Simulation summary

crystal, symmetry, method, magnetization M [μ_B/atom]
cadmium iodide, "Pmma, #51", optB86b-vdW, 0.0
W₄Sr₇O₁₉, "C2/c, #15", r2SCAN, 0.0
ScAg₂O₂, "P3̄m1, #164", r2SCAN, 0.0
Rh₅MnMg₂B₂, "P4/mbm, #127", r2SCAN, 0.0
PdTeSe, "P3m1, #156", r2SCAN, 0.0
Nb2CS, P-6m2, r2SCAN, 0.0
LiCaCu2Sb2, P-3m1, r2SCAN, 0.0
RuSi₄, "R3̄m, #166", r2SCAN, 0.0
IrPtP, F-43m, r2SCAN+rVV10, 0.0
AlSiSe₃, "P3̄1m, #162", r2SCAN+D4, 0.0
Au₃AgO₆, "Pc, #7", r2SCAN+rVV10, 0.0
Pd₂As, "Cmc2₁, #36", r2SCAN, 0.0
CsPdSn, P21/m, r2SCAN, 0.0
AgBa, "Pnma, #62", r2SCAN, 0.0
ZnC4O4, I-4, r2SCAN+rVV10, 0.0
NaTl3, P2/m, r2SCAN, 0.0
TlCs₂AsI₆, "C2/m, #12", r2SCAN+rVV10, 0.0
SnPd₂Li, "Fm3̄m, #225", r2SCAN, 0.0
ordered Cd₀.₅Zn₀.₅Te, "P4̄m2, #115", r2SCAN, 0.0
LiCdScO3, Imm2, HSE06, 0.0
Ca₃N, "C2/m, #12", r2SCAN, 0.0
MgPtI6, P-31m, optB86b-vdW, 0.0
KTe₃, "Cmcm, #63", PBE, 0.0
Cu₂NaSbS₄, "I4̄2m, #121", r2SCAN, 0.0